compound & case & theory & remark & shortest Ru-Ru distance within the cluster [Å] & shortest distance to a surface N atom [Å] & net Bader charge on the cluster [e] & net Hirshfeld spin moment on the cluster [μB] & adhesion energy against the free cluster frozen in this shape (positive if bound) [eV] \\
\hline
6-atom ruthenium cluster on the α-cristobalite SiO2(101) surface functionalized with 4.9 NH2 groups per nm² & lowest-energy flat-lying configuration & r²SCAN+rVV10 & an atom lies within the surface; the flat form may be barely stable, or a saddle; the surface is metastable, as it has a lower form; the flat form isn't level & 2.22 & 2.02 & 0.15 & 5.8 & 2.89 \\